Calculated properties

hybrid DFT (HSE06) run on hexagonal ZnCuLa₂Si₂ (P6̄m2, hexagonal) finished: near-Fermi-level density of states (DOS, window half-width ≈ 0.2 eV) = 0.634 states/eV per atom
optB88-vdW run on trigonal WSn₂S₅Se (P3m1, trigonal) finished: near-Fermi-level density of states (DOS, window half-width ≈ 0.2 eV) = 0.233 states/eV per atom
DFT-PBEsol run on epsilon-Ti₂N finished: near-Fermi-level density of states (DOS, window half-width ≈ 0.2 eV) = 0.482 states/eV per atom
v2-sregTM run on rhombohedral Hf₃C₂ (R3m, rhombohedral) finished: near-Fermi-level density of states (DOS, window half-width ≈ 0.2 eV) = 0.587 states/eV per atom